First-principles data

formula, symmetry, case, theory, result
Nb3W3C2N4, "Cm, No. 8", "+2.25% equibiaxial strain in (001), other strain components zero", DFT (PBE), density of states N(E) averaged over approximately EF ± 0.4 eV 0.203 states/eV per atom; E_strained − E_unstrained 25.16 meV/atom; average in-plane stress (tensile positive) 16.32 GPa
Nb4WSi5, "R-3m, No. 166", -, DFT (r2SCAN), "mass density 6.931 g/cm3; mean nearest-neighbour distance 2.543 angstrom; a 3.621 angstrom; unit-cell parameter c 44.04 angstrom; ⟨dNN⟩ (Nb site, 6-fold coordination) 2.570 angstrom"